Relaxed structures from a DFT study of these cases:
- H2 adsorbed on amorphous TiO2 with 4.1 OH per nm², carrying the product of O-H* + Mo(MeCp)(CO)2(NO) → O-Mo(CO)2(NO)* + MeCpH
- the reaction Mo(CO)2(NO)* + H2 → MoH(CO)2(NO)* + H* (with that H on an atom that held the fragment) on amorphous TiO2 with 4.1 OH per nm², carrying the product of O-H* + Mo(MeCp)(CO)2(NO) → O-Mo(CO)2(NO)* + MeCpH
- the reaction Mo(CO)2(NO)* + H2 → Mo(CO)(NO)(H2)* + CO on amorphous TiO2 with 4.1 OH per nm², carrying the product of O-H* + Mo(MeCp)(CO)2(NO) → O-Mo(CO)2(NO)* + MeCpH

They can include metastable forms and reference structures, such as a clean host or a free molecule. Learned potentials proposed many of the starting structures, and made any amorphous part.

A slab (C2H5MoNO78Ti36), relaxed in r2SCAN+rVV10 with the first 47 atoms held:
123
Lattice="13 0 0 -6.5 11.2583 0 0 0 30" pbc="T T F"
O 7.145 3.862 6
O -3.152 5.491 6.403
O 4.19 3.112 6.476
O 3.922 0.177 6.751
Ti 8.773 4.061 6.781
O -2.293 8.465 6.923
O 9.6 2.466 7.042
Ti 5.65 3.967 7.07
Ti -2.344 6.75 7.476
Ti 3.905 1.723 7.724
O 5.365 5.664 7.66
Ti -2.189 10.043 7.885
O -0.652 6.258 7.987
Ti 9.406 1.253 8.396
O 8.118 4.448 8.43
O 4.618 8.38 8.356
O 4.009 11.092 8.418
O 5.609 2.754 8.466
O 7.615 0.843 8.588
O 2.293 1.978 8.579
O -0.467 9.516 8.633
O -3.709 9.711 8.83
Ti 5.281 6.845 9.042
O 4.681 0.531 9.054
O -3.212 6.684 9.059
O 7.301 7.459 9.077
O 1.489 4.777 9.332
O 6.505 10.214 9.358
Ti 4.756 9.804 9.48
Ti 6.247 1.338 9.596
Ti 8.244 5.801 9.605
Ti 0.102 5.889 9.558
Ti -5.104 9.102 9.731
O 9.808 2.031 9.946
O 3.756 6.204 9.909
Ti 1.299 1.832 10.098
Ti 0.307 9.35 10.187
O 2.165 9.78 10.227
O -0.526 1.768 10.281
O 6.402 5.481 10.282
O 0.693 7.411 10.531
Ti 2.87 4.807 10.566
O -1.097 5.112 10.661
O 4.293 3.589 10.766
O 5.373 8.192 10.752
O -0.17 11.157 10.923
O 1.778 0.325 10.963
O 6.771 2.56 11.074
Ti 10.988 1.425 11.2
O 8.908 5.034 11.152
O -1.408 8.985 11.214
O 1.808 3.079 11.345
O 4.384 10.727 11.277
Ti 5.809 4.259 11.444
O -4.392 8.777 11.435
Ti -2.449 4.953 11.843
Ti 2.663 10.109 11.955
O 8.765 0.716 12.149
O 1.971 5.517 12.099
O 10.698 3.057 12.162
Ti 1.498 7.288 12.304
Ti -2.812 8.572 12.317
O 4.699 5.585 12.377
Ti 5.069 7.507 12.363
O 3.12 8.139 12.373
O 0.923 9.356 12.413
O -2.455 6.759 12.53
Ti -0.767 10.422 12.598
Ti 2.137 0.075 12.728
Ti 7.447 1.813 12.673
O -2.698 10.639 12.705
O 6.793 7.006 12.986
O 11.903 1.18 13.098
Ti 1.881 3.38 13.216
O 6.364 3.887 13.311
O 6.285 0.692 13.504
O 5.426 8.991 13.471
O 2.157 1.633 13.59
O -5.604 10.344 13.632
O -2.193 4.76 13.808
O 0.468 6.889 13.824
O -1.23 9.062 13.811
Ti -1.453 3.006 13.89
Ti 5.386 10.803 13.936
O 0.268 3.66 13.954
H 0.243 5.955 13.968
Ti 7.321 8.377 14.009
O -3.793 8.175 14.058
O 3.44 10.527 14.061
O 8.351 2.517 14.159
O 3.276 4.01 14.211
Ti 4.801 4.936 14.2
Ti -2.923 6.456 14.448
O 4.406 6.664 14.695
H 7.068 0.316 15.005
O 8.531 5.6 14.992
Ti 7.513 4.134 15.052
Ti -0.446 8.37 15.29
O 1.414 8.809 15.344
O 10.769 2.4 15.383
O -1.666 6.933 15.591
O 5.902 4.611 15.688
O 6.735 8.133 15.699
Ti 2.695 9.979 15.666
O 5.77 11.11 15.682
O 7.693 0.28 15.763
Ti 9.067 1.841 15.815
H 6.291 10.44 16.149
Ti 5.046 7.538 16.172
O 8.229 3.199 16.543
O 3.97 8.951 16.457
O -0.846 9.585 16.487
O 9.813 0.324 16.818
H 10.786 0.308 16.849
H 5.434 5.634 17.623
O 5.056 6.523 17.647
Mo -0.036 10.995 17.663
N 6.739 1.34 18.482
C 1.377 10.283 18.775
O 6.8 2.379 19.011
C -1.247 10.541 19.153
O 2.198 9.846 19.454
O -1.933 10.302 20.038

A slab (C2H7MoNO78Ti36), relaxed in r2SCAN+rVV10 with the first 47 atoms held:
125
Lattice="13 0 0 -6.5 11.2583 0 0 0 30" pbc="T T F"
O 7.145 3.862 6
O -3.152 5.491 6.403
O 4.19 3.112 6.476
O 3.922 0.177 6.751
Ti 8.773 4.061 6.781
O -2.293 8.465 6.923
O 9.6 2.466 7.042
Ti 5.65 3.967 7.07
Ti -2.344 6.75 7.476
Ti 3.905 1.723 7.724
O 5.365 5.664 7.66
Ti -2.189 10.043 7.885
O -0.652 6.258 7.987
Ti 9.406 1.253 8.396
O 8.118 4.448 8.43
O 4.618 8.38 8.356
O 4.009 11.092 8.418
O 5.609 2.754 8.466
O 7.615 0.843 8.588
O 2.293 1.978 8.579
O -0.467 9.516 8.633
O -3.709 9.711 8.83
Ti 5.281 6.845 9.042
O 4.681 0.531 9.054
O -3.212 6.684 9.059
O 7.301 7.459 9.077
O 1.489 4.777 9.332
O 6.505 10.214 9.358
Ti 4.756 9.804 9.48
Ti 6.247 1.338 9.596
Ti 8.244 5.801 9.605
Ti 0.102 5.889 9.558
Ti -5.104 9.102 9.731
O 9.808 2.031 9.946
O 3.756 6.204 9.909
Ti 1.299 1.832 10.098
Ti 0.307 9.35 10.187
O 2.165 9.78 10.227
O -0.526 1.768 10.281
O 6.402 5.481 10.282
O 0.693 7.411 10.531
Ti 2.87 4.807 10.566
O -1.097 5.112 10.661
O 4.293 3.589 10.766
O 5.373 8.192 10.752
O -0.17 11.157 10.923
O 1.778 0.325 10.963
O 6.772 2.565 11.073
Ti 10.988 1.424 11.199
O 8.912 5.039 11.154
O -1.403 8.983 11.228
O 1.807 3.079 11.344
O 4.387 10.727 11.275
Ti 5.807 4.26 11.445
O -4.39 8.766 11.434
Ti -2.448 4.954 11.847
Ti 2.664 10.11 11.954
O 8.768 0.717 12.147
O 1.966 5.517 12.094
O 10.699 3.055 12.163
Ti 1.5 7.29 12.302
Ti -2.816 8.571 12.324
O 4.696 5.587 12.377
Ti 5.068 7.508 12.362
O 3.124 8.137 12.369
O 0.929 9.354 12.417
O -2.442 6.758 12.539
Ti -0.767 10.409 12.608
Ti 2.14 0.082 12.729
Ti 7.444 1.81 12.666
O -2.704 10.632 12.706
O 6.795 7.003 12.987
O 11.905 1.18 13.096
Ti 1.87 3.384 13.216
O 6.352 3.888 13.316
O 6.285 0.693 13.5
O 5.433 8.989 13.472
O 2.159 1.64 13.59
O -5.601 10.346 13.632
O -2.207 4.749 13.816
O 0.468 6.885 13.819
O -1.216 9.084 13.842
Ti -1.467 2.998 13.895
Ti 5.401 10.804 13.93
O 0.252 3.653 13.955
H 0.24 5.951 13.957
Ti 7.323 8.372 14.008
O 3.446 10.52 14.039
O -3.789 8.177 14.06
O 8.342 2.518 14.156
O 3.252 4.039 14.204
Ti 4.79 4.941 14.199
Ti -2.919 6.453 14.452
O 4.396 6.674 14.686
H 7.099 0.297 14.936
Ti 7.505 4.145 15.044
O 8.527 5.604 14.991
Ti -0.426 8.35 15.315
O 10.751 2.368 15.387
O 1.451 8.781 15.355
O -1.665 6.914 15.598
Ti 2.712 9.968 15.636
O 7.699 0.256 15.717
O 5.906 4.649 15.687
O 6.739 8.127 15.7
O 5.751 11.104 15.682
Ti 9.045 1.835 15.812
H 6.255 10.421 16.149
O 4.244 2.013 16.185
Ti 5.048 7.535 16.165
O 8.223 3.205 16.536
O 3.991 8.959 16.464
O -0.783 9.516 16.537
N 4.983 1.255 16.681
O 9.743 0.297 16.865
H 10.711 0.289 16.954
Mo 6.1 0.081 17.428
H 5.41 5.632 17.588
O 5.041 6.524 17.649
H 0.868 9.769 18.307
H 1.289 10.387 18.458
C 6.822 1.551 18.572
C -1.734 11.056 18.845
O 7.182 2.364 19.298
O -2.531 10.927 19.661

A slab (C2H7MoNO78Ti36), relaxed in r2SCAN+rVV10 with the first 47 atoms held:
125
Lattice="13 0 0 -6.5 11.2583 0 0 0 30" pbc="T T F"
O 7.145 3.862 6
O -3.152 5.491 6.403
O 4.19 3.112 6.476
O 3.922 0.177 6.751
Ti 8.773 4.061 6.781
O -2.293 8.465 6.923
O 9.6 2.466 7.042
Ti 5.65 3.967 7.07
Ti -2.344 6.75 7.476
Ti 3.905 1.723 7.724
O 5.365 5.664 7.66
Ti -2.189 10.043 7.885
O -0.652 6.258 7.987
Ti 9.406 1.253 8.396
O 8.118 4.448 8.43
O 4.618 8.38 8.356
O 4.009 11.092 8.418
O 5.609 2.754 8.466
O 7.615 0.843 8.588
O 2.293 1.978 8.579
O -0.467 9.516 8.633
O -3.709 9.711 8.83
Ti 5.281 6.845 9.042
O 4.681 0.531 9.054
O -3.212 6.684 9.059
O 7.301 7.459 9.077
O 1.489 4.777 9.332
O 6.505 10.214 9.358
Ti 4.756 9.804 9.48
Ti 6.247 1.338 9.596
Ti 8.244 5.801 9.605
Ti 0.102 5.889 9.558
Ti -5.104 9.102 9.731
O 9.808 2.031 9.946
O 3.756 6.204 9.909
Ti 1.299 1.832 10.098
Ti 0.307 9.35 10.187
O 2.165 9.78 10.227
O -0.526 1.768 10.281
O 6.402 5.481 10.282
O 0.693 7.411 10.531
Ti 2.87 4.807 10.566
O -1.097 5.112 10.661
O 4.293 3.589 10.766
O 5.373 8.192 10.752
O -0.17 11.157 10.923
O 1.778 0.325 10.963
O 6.773 2.564 11.07
Ti 10.988 1.427 11.2
O 8.91 5.039 11.154
O -1.404 8.986 11.237
O 1.807 3.079 11.346
O 4.385 10.729 11.274
Ti 5.809 4.258 11.442
O -4.393 8.768 11.433
Ti -2.449 4.955 11.845
Ti 2.664 10.116 11.952
O 8.762 0.718 12.147
O 1.968 5.519 12.097
O 10.696 3.056 12.163
Ti 1.498 7.291 12.308
Ti -2.826 8.573 12.325
O 4.695 5.588 12.371
Ti 5.065 7.51 12.363
O 3.12 8.139 12.37
O 0.924 9.35 12.407
O -2.447 6.762 12.533
Ti -0.761 10.401 12.611
Ti 2.14 0.076 12.729
Ti 7.44 1.816 12.669
O -2.702 10.621 12.723
O 6.788 7.003 12.991
O 11.916 1.186 13.094
Ti 1.877 3.38 13.217
O 6.356 3.884 13.307
O 6.278 0.697 13.497
O 5.431 8.995 13.471
O 2.16 1.634 13.592
O -5.598 10.344 13.634
O -2.2 4.757 13.81
O 0.468 6.873 13.832
Ti -1.458 3.004 13.892
O -1.199 9.083 13.87
Ti 5.404 10.81 13.934
O 0.263 3.66 13.956
H 0.228 5.939 13.952
Ti 7.312 8.371 14.017
O 3.458 10.546 14.041
O -3.797 8.183 14.054
O 8.342 2.52 14.159
O 3.269 4.012 14.21
Ti 4.793 4.941 14.192
Ti -2.93 6.456 14.443
O 4.389 6.671 14.682
H 7.098 0.324 14.944
Ti 7.506 4.142 15.048
O 8.517 5.608 14.984
O 1.45 8.836 15.242
Ti -0.398 8.33 15.32
O 10.761 2.386 15.381
O -1.692 6.931 15.59
Ti 2.708 9.995 15.633
O 7.687 0.285 15.732
O 5.897 4.633 15.675
O 6.723 8.123 15.706
O 5.762 11.104 15.685
Ti 9.054 1.847 15.818
Ti 5.029 7.528 16.169
H 6.269 10.426 16.155
O 8.233 3.215 16.542
O 3.957 8.945 16.45
O -0.726 9.511 16.571
O 9.771 0.318 16.838
H 10.739 0.308 16.921
H 1.015 6.985 16.866
H 0.347 6.728 17.087
Mo -0.311 11.231 17.509
H 5.357 5.606 17.626
O 5.002 6.505 17.639
N 6.028 1.734 17.932
O 5.792 2.851 18.186
C -1.685 10.889 18.877
C 0.998 11.099 18.931
O -2.475 10.725 19.69
O 1.76 11.004 19.787

A slab (C2H7MoNO78Ti36), relaxed in r2SCAN+rVV10 with the first 47 atoms held:
125
Lattice="13 0 0 -6.5 11.2583 0 0 0 30" pbc="T T F"
O 7.145 3.862 6
O -3.152 5.491 6.403
O 4.19 3.112 6.476
O 3.922 0.177 6.751
Ti 8.773 4.061 6.781
O -2.293 8.465 6.923
O 9.6 2.466 7.042
Ti 5.65 3.967 7.07
Ti -2.344 6.75 7.476
Ti 3.905 1.723 7.724
O 5.365 5.664 7.66
Ti -2.189 10.043 7.885
O -0.652 6.258 7.987
Ti 9.406 1.253 8.396
O 8.118 4.448 8.43
O 4.618 8.38 8.356
O 4.009 11.092 8.418
O 5.609 2.754 8.466
O 7.615 0.843 8.588
O 2.293 1.978 8.579
O -0.467 9.516 8.633
O -3.709 9.711 8.83
Ti 5.281 6.845 9.042
O 4.681 0.531 9.054
O -3.212 6.684 9.059
O 7.301 7.459 9.077
O 1.489 4.777 9.332
O 6.505 10.214 9.358
Ti 4.756 9.804 9.48
Ti 6.247 1.338 9.596
Ti 8.244 5.801 9.605
Ti 0.102 5.889 9.558
Ti -5.104 9.102 9.731
O 9.808 2.031 9.946
O 3.756 6.204 9.909
Ti 1.299 1.832 10.098
Ti 0.307 9.35 10.187
O 2.165 9.78 10.227
O -0.526 1.768 10.281
O 6.402 5.481 10.282
O 0.693 7.411 10.531
Ti 2.87 4.807 10.566
O -1.097 5.112 10.661
O 4.293 3.589 10.766
O 5.373 8.192 10.752
O -0.17 11.157 10.923
O 1.778 0.325 10.963
O 6.776 2.567 11.065
Ti 10.988 1.423 11.2
O 8.912 5.039 11.154
O -1.404 8.987 11.236
O 1.808 3.077 11.348
O 4.385 10.725 11.276
Ti 5.808 4.26 11.443
O -4.388 8.77 11.434
Ti -2.448 4.955 11.847
Ti 2.663 10.113 11.955
O 8.769 0.719 12.146
O 1.972 5.516 12.1
O 10.703 3.056 12.16
Ti 1.499 7.289 12.304
Ti -2.821 8.573 12.332
O 4.7 5.587 12.381
Ti 5.069 7.509 12.363
O 3.123 8.137 12.374
O 0.927 9.354 12.416
O -2.445 6.761 12.541
Ti -0.765 10.407 12.606
Ti 2.132 0.076 12.729
Ti 7.449 1.822 12.662
O -2.708 10.635 12.716
O 6.794 7.009 12.988
O 11.904 1.177 13.097
Ti 1.879 3.379 13.217
O 6.368 3.886 13.304
O 6.282 0.706 13.487
O 5.424 8.99 13.479
O 2.158 1.633 13.598
O -5.605 10.342 13.635
O -2.209 4.749 13.816
O 0.463 6.888 13.818
Ti -1.457 2.998 13.891
O -1.217 9.099 13.856
Ti 5.383 10.802 13.943
O 0.263 3.656 13.952
H 0.236 5.954 13.956
Ti 7.318 8.376 14.017
O -3.792 8.18 14.064
O 3.435 10.527 14.059
O 8.354 2.522 14.154
O 3.277 4.004 14.212
Ti 4.803 4.931 14.202
Ti -2.925 6.451 14.453
O 4.41 6.655 14.708
H 7.113 0.341 14.909
Ti 7.519 4.133 15.047
O 8.515 5.612 14.992
Ti -0.433 8.351 15.329
O 10.771 2.367 15.381
O 1.43 8.795 15.35
O -1.671 6.913 15.597
O 7.681 0.292 15.712
O 5.899 4.578 15.686
O 6.732 8.134 15.708
Ti 2.69 9.977 15.663
O 5.756 11.101 15.688
H 4.735 0.407 15.795
Ti 9.063 1.835 15.812
H 4.744 1.089 16.142
Ti 5.044 7.537 16.182
H 6.256 10.415 16.156
O 8.257 3.212 16.536
O 3.973 8.956 16.461
O -0.808 9.516 16.548
O 9.749 0.307 16.859
H 10.715 0.288 16.96
Mo 6.092 0.066 17.429
H 5.431 5.624 17.644
O 5.059 6.517 17.653
N 6.238 1.748 18.114
O 6.235 2.819 18.58
C -1.844 11.022 18.743
C 0.864 10.685 18.785
O -2.668 10.86 19.523
O 1.588 10.33 19.601

A slab (C2H7MoNO78Ti36), relaxed in r2SCAN+rVV10 with the first 47 atoms held:
125
Lattice="13 0 0 -6.5 11.2583 0 0 0 30" pbc="T T F"
O 7.145 3.862 6
O -3.152 5.491 6.403
O 4.19 3.112 6.476
O 3.922 0.177 6.751
Ti 8.773 4.061 6.781
O -2.293 8.465 6.923
O 9.6 2.466 7.042
Ti 5.65 3.967 7.07
Ti -2.344 6.75 7.476
Ti 3.905 1.723 7.724
O 5.365 5.664 7.66
Ti -2.189 10.043 7.885
O -0.652 6.258 7.987
Ti 9.406 1.253 8.396
O 8.118 4.448 8.43
O 4.618 8.38 8.356
O 4.009 11.092 8.418
O 5.609 2.754 8.466
O 7.615 0.843 8.588
O 2.293 1.978 8.579
O -0.467 9.516 8.633
O -3.709 9.711 8.83
Ti 5.281 6.845 9.042
O 4.681 0.531 9.054
O -3.212 6.684 9.059
O 7.301 7.459 9.077
O 1.489 4.777 9.332
O 6.505 10.214 9.358
Ti 4.756 9.804 9.48
Ti 6.247 1.338 9.596
Ti 8.244 5.801 9.605
Ti 0.102 5.889 9.558
Ti -5.104 9.102 9.731
O 9.808 2.031 9.946
O 3.756 6.204 9.909
Ti 1.299 1.832 10.098
Ti 0.307 9.35 10.187
O 2.165 9.78 10.227
O -0.526 1.768 10.281
O 6.402 5.481 10.282
O 0.693 7.411 10.531
Ti 2.87 4.807 10.566
O -1.097 5.112 10.661
O 4.293 3.589 10.766
O 5.373 8.192 10.752
O -0.17 11.157 10.923
O 1.778 0.325 10.963
O 6.772 2.565 11.073
Ti 10.988 1.424 11.199
O 8.912 5.039 11.154
O -1.403 8.983 11.228
O 1.807 3.079 11.344
O 4.387 10.727 11.275
Ti 5.807 4.26 11.444
O -4.389 8.766 11.434
Ti -2.447 4.954 11.847
Ti 2.664 10.111 11.954
O 8.768 0.717 12.147
O 1.966 5.517 12.094
O 10.699 3.055 12.163
Ti 1.5 7.29 12.302
Ti -2.816 8.571 12.324
O 4.696 5.587 12.377
Ti 5.068 7.508 12.362
O 3.124 8.137 12.369
O 0.929 9.354 12.417
O -2.442 6.758 12.54
Ti -0.767 10.409 12.608
Ti 2.14 0.081 12.729
Ti 7.444 1.811 12.666
O -2.703 10.632 12.706
O 6.795 7.003 12.987
O 11.905 1.18 13.097
Ti 1.87 3.384 13.216
O 6.352 3.888 13.316
O 6.284 0.694 13.499
O 5.433 8.989 13.472
O 2.159 1.64 13.59
O -5.601 10.346 13.632
O -2.207 4.749 13.816
O 0.468 6.884 13.818
O -1.216 9.085 13.843
Ti -1.467 2.998 13.895
Ti 5.401 10.804 13.93
O 0.252 3.653 13.955
H 0.24 5.951 13.957
Ti 7.323 8.372 14.008
O 3.446 10.52 14.038
O -3.789 8.177 14.06
O 8.342 2.518 14.156
O 3.252 4.038 14.204
Ti 4.79 4.941 14.199
Ti -2.919 6.454 14.452
O 4.396 6.673 14.687
H 7.099 0.297 14.936
Ti 7.505 4.145 15.044
O 8.527 5.604 14.991
Ti -0.425 8.35 15.315
O 10.751 2.368 15.387
O 1.452 8.781 15.354
O -1.665 6.914 15.598
Ti 2.713 9.968 15.636
O 7.699 0.256 15.716
O 5.906 4.649 15.687
O 6.739 8.127 15.7
O 5.751 11.104 15.682
Ti 9.045 1.835 15.813
H 6.255 10.421 16.148
O 4.245 2.011 16.182
Ti 5.048 7.535 16.165
O 8.223 3.205 16.536
O 3.991 8.959 16.464
O -0.781 9.514 16.538
N 4.983 1.254 16.679
O 9.743 0.297 16.866
H 10.71 0.289 16.955
Mo 6.102 0.08 17.427
H 5.411 5.633 17.588
O 5.042 6.524 17.649
H 0.875 9.777 18.317
H 1.297 10.397 18.452
C 6.82 1.554 18.569
C -1.733 11.055 18.844
O 7.178 2.371 19.292
O -2.53 10.926 19.659

A slab (C2H5MoNO78Ti36), relaxed in r2SCAN+rVV10 with the first 47 atoms held:
123
Lattice="13 0 0 -6.5 11.2583 0 0 0 30" pbc="T T F"
O 7.145 3.862 6
O -3.152 5.491 6.403
O 4.19 3.112 6.476
O 3.922 0.177 6.751
Ti 8.773 4.061 6.781
O -2.293 8.465 6.923
O 9.6 2.466 7.042
Ti 5.65 3.967 7.07
Ti -2.344 6.75 7.476
Ti 3.905 1.723 7.724
O 5.365 5.664 7.66
Ti -2.189 10.043 7.885
O -0.652 6.258 7.987
Ti 9.406 1.253 8.396
O 8.118 4.448 8.43
O 4.618 8.38 8.356
O 4.009 11.092 8.418
O 5.609 2.754 8.466
O 7.615 0.843 8.588
O 2.293 1.978 8.579
O -0.467 9.516 8.633
O -3.709 9.711 8.83
Ti 5.281 6.845 9.042
O 4.681 0.531 9.054
O -3.212 6.684 9.059
O 7.301 7.459 9.077
O 1.489 4.777 9.332
O 6.505 10.214 9.358
Ti 4.756 9.804 9.48
Ti 6.247 1.338 9.596
Ti 8.244 5.801 9.605
Ti 0.102 5.889 9.558
Ti -5.104 9.102 9.731
O 9.808 2.031 9.946
O 3.756 6.204 9.909
Ti 1.299 1.832 10.098
Ti 0.307 9.35 10.187
O 2.165 9.78 10.227
O -0.526 1.768 10.281
O 6.402 5.481 10.282
O 0.693 7.411 10.531
Ti 2.87 4.807 10.566
O -1.097 5.112 10.661
O 4.293 3.589 10.766
O 5.373 8.192 10.752
O -0.17 11.157 10.923
O 1.778 0.325 10.963
O 6.775 2.564 11.067
Ti 10.988 1.426 11.201
O 8.913 5.04 11.154
O -1.405 8.986 11.229
O 1.807 3.078 11.347
O 4.383 10.729 11.275
Ti 5.81 4.258 11.442
O -4.391 8.768 11.434
Ti -2.446 4.954 11.848
Ti 2.661 10.117 11.956
O 1.97 5.519 12.099
O 8.761 0.72 12.151
O 10.699 3.056 12.166
Ti 1.5 7.29 12.303
Ti -2.821 8.572 12.324
O 4.699 5.587 12.372
Ti 5.067 7.509 12.364
O 3.121 8.14 12.37
O 0.924 9.357 12.415
O -2.443 6.76 12.538
Ti -0.767 10.415 12.6
Ti 2.135 0.074 12.729
Ti 7.441 1.824 12.671
O -2.704 10.629 12.712
O 6.792 7.002 12.99
O 11.907 1.178 13.098
Ti 1.879 3.377 13.219
O 6.365 3.882 13.304
O 6.275 0.704 13.494
O 5.431 8.99 13.474
O 2.161 1.631 13.593
O -5.601 10.341 13.636
O -2.191 4.756 13.815
O 0.465 6.89 13.823
O -1.214 9.085 13.845
Ti -1.457 2.998 13.896
Ti 5.393 10.803 13.94
O 0.265 3.65 13.958
H 0.236 5.957 13.964
Ti 7.319 8.369 14.016
O -3.789 8.177 14.06
O 3.443 10.525 14.051
O 8.347 2.521 14.161
O 3.276 4.008 14.208
Ti 4.798 4.94 14.192
Ti -2.912 6.457 14.452
O 4.391 6.667 14.684
H 7.099 0.324 14.935
Ti 7.518 4.144 15.049
O 8.538 5.607 14.99
Ti -0.423 8.36 15.304
O 1.438 8.794 15.332
O 10.759 2.376 15.383
O -1.657 6.931 15.597
O 7.684 0.28 15.726
O 5.91 4.639 15.671
O 6.731 8.114 15.703
Ti 2.703 9.975 15.653
O 5.761 11.104 15.686
Ti 9.052 1.838 15.819
Ti 5.039 7.52 16.171
H 6.263 10.425 16.16
O 3.982 8.951 16.45
O 8.237 3.212 16.542
O -0.78 9.552 16.539
O 9.761 0.304 16.844
H 10.728 0.294 16.938
Mo 6.158 0.001 17.488
H 5.37 5.605 17.647
O 5.022 6.507 17.647
N 6.019 1.763 17.917
O 5.803 2.88 18.184
C -1.734 10.939 18.843
C 0.956 11.114 18.918
O -2.536 10.787 19.647
O 1.713 11.014 19.779

A slab (C2H5MoNO78Ti36), relaxed in r2SCAN+rVV10 with the first 47 atoms held:
123
Lattice="13 0 0 -6.5 11.2583 0 0 0 30" pbc="T T F"
O 7.145 3.862 6
O -3.152 5.491 6.403
O 4.19 3.112 6.476
O 3.922 0.177 6.751
Ti 8.773 4.061 6.781
O -2.293 8.465 6.923
O 9.6 2.466 7.042
Ti 5.65 3.967 7.07
Ti -2.344 6.75 7.476
Ti 3.905 1.723 7.724
O 5.365 5.664 7.66
Ti -2.189 10.043 7.885
O -0.652 6.258 7.987
Ti 9.406 1.253 8.396
O 8.118 4.448 8.43
O 4.618 8.38 8.356
O 4.009 11.092 8.418
O 5.609 2.754 8.466
O 7.615 0.843 8.588
O 2.293 1.978 8.579
O -0.467 9.516 8.633
O -3.709 9.711 8.83
Ti 5.281 6.845 9.042
O 4.681 0.531 9.054
O -3.212 6.684 9.059
O 7.301 7.459 9.077
O 1.489 4.777 9.332
O 6.505 10.214 9.358
Ti 4.756 9.804 9.48
Ti 6.247 1.338 9.596
Ti 8.244 5.801 9.605
Ti 0.102 5.889 9.558
Ti -5.104 9.102 9.731
O 9.808 2.031 9.946
O 3.756 6.204 9.909
Ti 1.299 1.832 10.098
Ti 0.307 9.35 10.187
O 2.165 9.78 10.227
O -0.526 1.768 10.281
O 6.402 5.481 10.282
O 0.693 7.411 10.531
Ti 2.87 4.807 10.566
O -1.097 5.112 10.661
O 4.293 3.589 10.766
O 5.373 8.192 10.752
O -0.17 11.157 10.923
O 1.778 0.325 10.963
O 6.78 2.585 11.059
Ti 10.988 1.424 11.199
O 8.919 5.053 11.158
O 1.802 3.079 11.347
O -1.377 8.967 11.312
O 4.39 10.731 11.262
Ti 5.802 4.265 11.448
O -4.436 8.712 11.431
Ti -2.438 4.946 11.849
Ti 2.673 10.116 11.952
O 8.776 0.71 12.148
O 1.959 5.523 12.089
O 10.685 3.05 12.177
Ti 1.512 7.3 12.298
Ti -2.883 8.551 12.3
O 4.687 5.607 12.357
Ti 5.077 7.522 12.373
O 3.136 8.144 12.353
O 0.938 9.345 12.41
O -2.42 6.761 12.539
Ti 7.445 1.818 12.643
Ti -0.756 10.38 12.642
Ti 2.169 0.098 12.738
O -2.715 10.534 12.751
O 6.806 6.991 13
O 11.93 1.183 13.089
Ti 1.885 3.393 13.225
O 6.318 3.91 13.331
O 6.252 0.737 13.448
O 5.492 9.011 13.454
O 2.26 1.654 13.588
O -5.553 10.366 13.648
O -2.118 4.768 13.804
O 0.436 6.881 13.798
Ti -1.465 2.984 13.905
H 0.149 5.959 13.888
Ti 5.44 10.821 13.944
O 0.272 3.593 13.982
O -3.74 8.185 14.05
Ti 7.344 8.369 14.004
O 3.501 10.524 14.019
O 8.321 2.54 14.13
O -1.017 9.314 14.13
O 3.225 4.113 14.213
Ti 4.781 4.996 14.183
Ti -2.86 6.451 14.451
O 4.369 6.744 14.618
H 7.148 0.258 14.791
Ti 7.486 4.178 15.042
O 8.613 5.559 14.984
O 1.619 8.677 15.223
O 10.695 2.376 15.373
Ti -0.246 8.272 15.379
O 7.712 0.182 15.596
O -1.603 6.924 15.583
Ti 2.772 9.941 15.608
O 5.954 4.893 15.655
O 6.783 8.083 15.685
O 5.784 11.159 15.684
Ti 8.986 1.815 15.784
O 4.651 2.337 15.883
Ti 5.08 7.499 16.141
H 6.24 10.48 16.202
N 5.184 1.455 16.45
O 4.103 8.982 16.416
O 8.114 3.156 16.52
O 9.697 0.293 16.843
O -0.372 9.244 16.847
H 10.651 0.325 17.011
Mo -0.607 11.199 17.109
H 5.326 5.666 17.694
O 4.968 6.562 17.672
C -2.218 10.994 18.223
C 6.688 0.985 18.554
O -3.171 10.927 18.858
O 7.156 1.572 19.424
